When RuCpEt(CO)2 adsorbed on hydroxylated anatase TiO2(001), with 4.7 terminal OH per nm² (undissociated, 0.78 molecules/nm²) is calculated with r2SCAN+rVV10 (remark: the real surface's reconstruction is left out), the substrate deformation energy E_def,sub is 0.03 eV, the distortion energy of the adsorbate, E_dist,ads is 0.02 eV, the E_int between the deformed adsorbate and surface is -0.86 eV and the nonlocal dispersion contribution to the adsorption energy is -0.49 eV.